Computed values

HSE12 predicts that K2P2O5F2 (C2/c) has a computed largest eigenvalue gap in the neighborhood of the Fermi level of 7.644 eV and a computed occupied-unoccupied gap of 7.644 eV. TASK predicts that Ca substituting for K in K2CdO2 (Pbcn) (1 in 16) has a computed largest eigenvalue gap in the neighborhood of the Fermi level of 2.902 eV and a computed occupied-unoccupied gap of 0.000 eV. HSE06 gives B(Si) in Ge7Si (P2_1/m, #11) (1 out of 4) a computed largest eigenvalue gap in the neighborhood of the Fermi level of 0.506 eV and a computed occupied-unoccupied gap of 0.000 eV. HISS gives CaH12O6Cl2 (P321) a computed largest eigenvalue gap in the neighborhood of the Fermi level of 7.166 eV and a computed occupied-unoccupied gap of 7.166 eV. DD-RSH-CAM predicts that Sn(i)^0 in O3SiSn (R-3, #148) (30 atoms per supercell) (remark: doubtful) has a computed largest eigenvalue gap in the neighborhood of the Fermi level of 1.695 eV. LDA predicts that AlGa7SSe7 (P3m1, #156) has a computed largest eigenvalue gap in the neighborhood of the Fermi level of 0.883 eV and a computed occupied-unoccupied gap of 0.883 eV. HSE06 predicts that Ba2CaMoO6 (C2/m, #12) has a computed largest eigenvalue gap in the neighborhood of the Fermi level of 3.540 eV and a computed occupied-unoccupied gap of 3.540 eV. N12 gives Al(Ga) (site 1 of 2) in Ga2Mg3N8Si3 (P-4, #81) (1 out of 4) a computed largest eigenvalue gap in the neighborhood of the Fermi level of 3.021 eV and a computed occupied-unoccupied gap of 3.021 eV.